{"formula": "Ba2MgBiSb", "sg": "Cmc2_1", "xc": "r²SCAN+rVV10 and r²SCAN", "⟨ħω_LO⟩ [meV]": 17}
{"formula": "InAlP2", "sg": "P-4m2", "xc": "DFT (r2SCAN)", "⟨ħω_LO⟩ [meV]": 47}
{"formula": "YMgScSe4", "sg": "Imma", "xc": "r²SCAN+rVV10 and r²SCAN", "⟨ħω_LO⟩ [meV]": 34}
{"formula": "LaSb5O12", "sg": "R-3m", "xc": "DFT (r2SCAN)", "⟨ħω_LO⟩ [meV]": 58}